Crystal; Space group; System; Functional; Remark; Result
HfSnGeSiO8; C2; -; LDA; doubtful; directionally averaged hole effective mass (harmonic mean) 5.525 m₀
Ag3NbTe3S; R3m; -; PBEsol; -; "directionally averaged hole effective mass (harmonic mean) 0.381 m₀; Hill-averaged shear modulus GH 13.62 GPa; VRH Young's modulus 34.90 GPa; frequency of the highest optical mode at Γ in the computed cell 391.0 cm⁻¹; VRH Poisson's ratio 0.281; isotropic aggregate VP 2.765 km/s"
ordered Al0.5Ga0.5Cl3; C2; isolated sheet, 2 layers; PBE+D3(BJ); -; directionally averaged hole effective mass (harmonic mean) 2.193 m₀
YScTaNbO8; P2; -; PBEsol; -; "directionally averaged hole effective mass (harmonic mean) 2.157 m₀; Hill-averaged shear modulus GH 37.88 GPa; VRH Young's modulus 102.2 GPa; frequency of the highest optical mode at Γ in the computed cell 808.1 cm⁻¹; VRH Poisson's ratio 0.348; isotropic aggregate VP 5.129 km/s"
ordered Cs0.75K0.25Cl; Pm-3m; -; rSCAN; doubtful; directionally averaged hole effective mass (harmonic mean) 1.959 m₀
Mg3Cd2BeZn2S8; Cmm2; -; r2SCAN; -; "directionally averaged hole effective mass (harmonic mean) 0.611 m₀; formation energy referenced to the Cmm2 phases of Mg3Cd2Zn3S8 and Mg3Cd2Be3S8 -5.605 meV atom⁻¹"
aurous iodide (AuI); P4_2/ncm; isolated sheet, 2 layers; PBE+D3(BJ); -; directionally averaged hole effective mass (harmonic mean) 0.392 m₀
Cs3RbBa4I12; Pm; -; PBEsol; -; "directionally averaged hole effective mass (harmonic mean) 1.024 m₀; formation energy referenced to the Pnma phases of CsBaI3 and RbBaI3 0.283 meV atom⁻¹"
Cs2In2Br3F3; R3m; -; LDA; -; directionally averaged hole effective mass (harmonic mean) 1.253 m₀
trimagnesium diarsenide (Mg3As2); Pn-3m; -; PBEsol; -; directionally averaged hole effective mass (harmonic mean) 0.491 m₀
ordered Mg0.5Zn0.5Al2O4; F-43m; -; PBEsol; doubtful; directionally averaged hole effective mass (harmonic mean) 1.055 m₀
ordered La2Hf1.5Zr0.5O7; R-3m; -; revPBE; doubtful; directionally averaged hole effective mass (harmonic mean) 0.776 m₀